Formula; Case; Theory; Remark; Relative energy (wurtzite phase = 0) [meV per formula unit]
cadmium-doped ZnO, hexagonal BN-like polymorph with planarity enforced, 41.7% cation-site doping; relaxed lattice parameters and positions (zero stress), one Zn28Cd20O48 SQS, no configurational averaging; r²SCAN; not checked against measurements; 85.0
layered hexagonal (held flat) GaN with Y on 16.7% of the cation sites; stress-free, one quasi-random Ga40Y8N48 cell; HSE06 on r2SCAN+rVV10 geometries; not checked against measurements; 360.5
Hf/C co-substituted zinc-blende AlN with cation-site Hf and anion-site C fractions of 8.33% and 8.33% respectively; relaxed lattice parameters and positions (zero stress), one Al44Hf4C4N44 SQS, no configurational averaging; r²SCAN; not checked against measurements; 75.2
gadolinium-doped Al0.67Sc0.33N, rocksalt phase, doping level 16.7% of cation sites; relaxed lattice parameters and positions (zero stress), one Al24Sc16Gd8N48 SQS, no configurational averaging; PBEsol; the same calculation in r2SCAN+rVV10 missed its lab check; 74.6
Mg+Ti co-substituted GaN in the zinc blende structure (cation site fractions: Mg 4.17%, Ti 4.17%); relaxed lattice parameters and positions (zero stress), one Ga44Mg2Ti2N48 SQS, no configurational averaging; PBEsol; not checked against measurements; 22.4
scandium-doped zinc blende AlN, 25 at.% on the cation sublattice; relaxed lattice parameters and positions (zero stress), one Al36Sc12N48 SQS, no configurational averaging; LDA; not checked against measurements; 40.6
NaCl-type AlN with 8.33% Mg and 8.33% Zr substitution on the cation sublattice; relaxed lattice parameters and positions (zero stress), one Al40Mg4Zr4N48 SQS, no configurational averaging; r²SCAN; the same calculation in r2SCAN+rVV10 missed its lab check; 267.1
rocksalt-structured Al0.67Sc0.33N with substitutional Hf (18.8% of cation sites) and charge-compensating cation vacancies (6.25% of cation sites); relaxed lattice parameters and positions (zero stress), one Al20Sc16Hf9N48 SQS, no configurational averaging; r²SCAN; the same calculation in r2SCAN+rVV10 missed its lab check; -20.4
yttrium-doped zinc blende AlN, 4.17 at.% on the cation sublattice; relaxed lattice parameters and positions (zero stress), one Al46Y2N48 SQS, no configurational averaging; LDA; not checked against measurements; 52.7
layered hexagonal (held flat) AlN with La on 8.33% of the cation sites, with the dopants filling whole columns along c; stress-free, Al44La4N48 cell; LDA; not checked against measurements; 251.1
zinc blende AlN with In on 33.3% of the cation sites; stress-free, one quasi-random Al32In16N48 cell; r2SCAN+rVV10; not checked against measurements; 18.7
GaN, layered hexagonal, buckling suppressed by constraint, cation-site dopants Zn (4.17%) and Nb (2.08%); relaxed lattice parameters and positions (zero stress), one Ga45Zn2NbN48 SQS, no configurational averaging; r2SCAN+rVV10; not checked against measurements; 442.1
GaN, layered hexagonal, buckling suppressed by constraint, cation-site dopants Ca (8.33%) and Hf (8.33%); relaxed lattice parameters and positions (zero stress), one Ga40Ca4Hf4N48 SQS, no configurational averaging; r2SCAN+rVV10; not checked against measurements; 341.1
Y-doped layered hexagonal Zn0.67Mg0.33O with charge-compensating cation vacancies (Y on 4.17%, vacancies on 2.08% of cation sites), layers held flat; relaxed lattice parameters and positions (zero stress), one Zn29Mg16Y2O48 SQS, no configurational averaging; LDA; not checked against measurements; 24.8
AlN, layered hexagonal, buckling suppressed by constraint, cation-site dopants Sr (4.17%) and Sn (4.17%); relaxed lattice parameters and positions (zero stress), one Al44Sr2Sn2N48 SQS, no configurational averaging; r2SCAN+rVV10; not checked against measurements; 268.4
zinc blende GaN with Zn on 4.17% of the cation sites and Ti on 4.17% of the cation sites; stress-free, one quasi-random Ga44Zn2Ti2N48 cell; LDA; not checked against measurements; 18.5